DFT results

| crystal | space group | method | result |
|---|---|---|---|
| Lu2ZrO5 | Pnma | HSE06 | calculated Eg^dir 4.72 eV; calculated band gap including spin-orbit coupling 4.70 eV |
| VK3O4 | I-42m, No. 121 | HSE06 | calculated Eg^dir 5.26 eV |
| trigonal Ge4Sb2Te7 | - | HSE06 | calculated Eg^dir 0.54 eV; calculated band gap including spin-orbit coupling 0.28 eV |
| WBi2O6 | Aea2, No. 41 | HSE06 | calculated Eg^dir 3.09 eV |
| MgAg2GeTe4 | I-4, No. 82 | HSE06 | calculated Eg^dir 1.12 eV; calculated band gap including spin-orbit coupling 0.90 eV |
| ScGdO3 | Ibca, No. 73 | HSE06 | calculated Eg^dir 5.26 eV |
| AlCa3N3 | P21/c, No. 14 | HSE06 | calculated Eg^dir 3.77 eV |
| MgHfBr6 | P-31c | HSE06 | calculated Eg^dir 4.34 eV |